Calculated properties

At the r2SCAN+rVV10 level, a neutral Sb atom on Si's site in H-covered Si(001)-2×1 (2.36 nm² cell) (remark: a state is metallic, and so sensitive to the k-mesh) shows a mean length of the Sb atom's bonds to the host (in the ninth atomic layer) of 2.56 Å.